DFT results

Calculations on RbBe2PuCl8 (rubidium beryllium plutonium chloride) (R-3) with r2SCAN+rVV10 shifted to the HSE06 gap yield a lowest photon energy with direct absorption coefficient α_dir ≥ 1 μm⁻¹ of 4.91 eV, a calculated blueshift of the absorption onset from the bandgap of 1.28 eV, a lowest photon energy with direct absorption coefficient α_dir ≥ 10 μm⁻¹ of 6.17 eV, an α_dir(589 nm) of 0.00 per μm and an ideal PCE at 0.5 μm absorber thickness (direct transitions only) of 0.1 %.